Within B3LYP-D4/C-PCM, the second transition state in the aqueous cleavage of the Ge-Te bond of GeH2(OH)-TeGeH3 (a cluster model of GeTe) by acid hydrolysis with H3O⁺ (3 further explicit waters, etchant at 1 mol/L, direct path with no adduct; at this point: Ge-O forms and Ge-Te breaks) is found to have a Ge-Te distance (bond to the leaving group) of 2.701 Å, a magnitude of the imaginary frequency of 41 cm-1, a Ge-O distance (forming bond) of 2.912 Å and an angle between the forming bond and the bond to the leaving group of 176 degrees. Within B3LYP-D4/C-PCM, the first transition state in the aqueous oxidation of the Ge-Te bond of GeH2(OH)-TeGeH3 (a cluster model of GeTe) by Br2 (3 further explicit waters, etchant at 1 mol/L, multistep oxidation; at this point: Te-Br forms) is found to have a Ge-Te distance (bond to the leaving group) of 2.580 Å and a magnitude of the imaginary frequency of 46 cm-1.